Calculated properties

Crystal	Symmetry	Case	Functional	Isotropic ¹⁴N hyperfine coupling a [MHz]	Axial ¹⁴N hyperfine coupling b (A∥ = a + 2b) [MHz]	Quadrupole coupling eQVzz/h of ¹⁴N [MHz]	Net spin on the atom (in its Voronoi cell) [electrons]
β-Si3N4	P63/m, no. 176	manganese on the silicon site, charge 0, spin 3/2, about Cs symmetry, nucleus: N with 2 Si at 1.69 to 1.72 Å and 1 Mn at 1.85 Å, 1.85 Å from the atom with the most spin, mean of 2 alike	PBEsol on HSE06 geometries	1.71	0.80	-0.93	0.102